Task: estimate the DD-PBE0 on HSE06 geometries result for a calcium atom occupying a gallium lattice site (Ca(Ga)) in GaN (charge 0, spin 1/2, about Cs symmetry, nucleus: Ga with 4 N at 1.92 to 1.98 Å, 1.98 Å from the atom with the most spin).
Answer: ⁶⁹Ga quadrupolar coupling constant CQ 24.4 MHz and spin density integrated over the atom's Voronoi cell -0.005 electrons